With PBEsol (partly with r²SCAN force constants) + T-matrix and Boltzmann transport, we obtain for Na on C's site in 3C-SiC (space group F-43m) (charge +3, Na relaxed off the site, no free-carrier scattering, 1e20 defects/cm³) (remark: the same calculation in r2SCAN missed its lab check on dopants that give free carriers; the defect's scattering is probably a little low; from a small supercell, whose images affect the defect strongly; rough, as a distortion around the defect is nearly unstable) a reduction of the lattice thermal conductivity at 300 K of 70 % and an added thermal resistivity at 300 K of 4.7 m K/kW.